[scalar-relativistic Hartree-Fock] an isolated pair of neutral Br and I atoms, lowest electronic state found, head-on collision, by centre-of-mass energy (remark: not checked against measurements): distance of closest approach (at 1 eV) = 2.096 Å, distance of closest approach (at 3 eV) = 1.976 Å, distance of closest approach (at 10 eV) = 1.769 Å, distance of closest approach (at 30 eV) = 1.525 Å, distance of closest approach (at 100 eV) = 1.218 Å, distance of closest approach (at 300 eV) = 0.940 Å
[r2SCAN + SOC + Boltzmann transport with a constant mean free path] K3Hg11 [Immm, orthorhombic], crystal structure from r²SCAN, cell edges a, b, c in order of increasing length (remark: the same calculation in r2SCAN missed its lab check; the mean Hall coefficient's sign depends on the scattering that is assumed): ordinary weak-field Hall coefficient at 295 K (negative if electron-like) (field along a) = -4.43 ×10⁻¹⁰ m³/C, ordinary weak-field Hall coefficient at 295 K (negative if electron-like) (field along b) = 8.23 ×10⁻¹⁰ m³/C, ordinary weak-field Hall coefficient at 295 K (negative if electron-like) (field along c) = -0.055 ×10⁻¹⁰ m³/C, ordinary weak-field Hall coefficient at 295 K (negative if electron-like) (averaged over directions) = 1.25 ×10⁻¹⁰ m³/C
[DFT (r2SCAN)] zincblende Si0.5Ge0.5, interstitial He (He_i) diffusion, an ordered alloy, path: the lowest for long-range travel, charge 0 (remark: not checked against measurements): migration barrier = 0.72 eV
[harmonic transition-state theory on rev-vdW-DF2] CH3CHNCH3* dissociation to CH3CNCH3* + H* over the Ru/Si-terminated CsCl-type RuSi(110) slab (remark: this method missed its lab check on barriers): log10 of the forward rate constant in s⁻¹ (200 °C) = 9.1, log10 of the forward rate constant in s⁻¹ (300 °C) = 9.6, log10 of the forward rate constant in s⁻¹ (400 °C) = 10.1, log10 of the backward rate constant in s⁻¹ (300 °C, per site at unit coverages) = 7.7, log10 of the reaction probability per collision from the gas (300 °C) = 0.0
[HSE06 ΔSCF on r2SCAN geometries] amorphous In-Ga-Zn-O (In:Ga:Zn = 1:3:6), In atom (with a share of the trapped electrons; neighbours O at 2.13, 2.14, 2.17 and 2.52 Å; nearest metal Ga at 2.73 Å; 2.66 Å from the defect) at interstitial H (charge -1; as a hydroxyl; nearest metals Ga at 2.4 Å, Zn at 2.6 Å, In at 2.7 Å, In at 2.7 Å and Zn at 3.0 Å) (remark: not checked against measurements; a learned potential made the glass; metals trap two of the electrons, and in HSE06 such forms are almost never as stable as charge +1; without the cell's charged background, about 0.2 eV higher per unit of positive charge): core-level In 3d binding-energy shift (relative to its element's mean in the defect-free film) = -0.35 eV
[a collision-limit estimate on PBE0-D3(BJ)] gas-phase reaction Hf(NHMe)4 → Hf(NHMe)3 + NHMe (remark: not checked against measurements): log10 of an upper bound on the high-pressure rate constant in s⁻¹ (200 °C) = -23.8, log10 of an upper bound on the high-pressure rate constant in s⁻¹ (300 °C) = -16.4, log10 of an upper bound on the high-pressure rate constant in s⁻¹ (400 °C) = -11.1
[rev-vdW-DF2//r2SCAN+rVV10] 2,2,6,6-tetramethyl-3,5-heptanedione (enol) adsorbed on bare Cu2O(111), coverage 0.81 per nm², reacted: split into C11H19O2 (on Cu) and H (on O), 1 O-H bond opened (remark: other products may be lower): reactive adsorption energy from the gas (negative if exothermic) = -1.38 eV
[r2SCAN+rVV10] perovskite BaTiO3 with 1 N for O and 1 F for O in 8 formula units, lowest arrangement found, stress-free, space group Cm (remark: not checked against measurements): effective coordination number of Ti = 5.2, largest displacement of Ti from its ideal site = 0.25 Å, largest displacement of O from its ideal site = 0.07 Å, largest displacement of N from its ideal site = 0.05 Å, largest displacement of F from its ideal site = 0.03 Å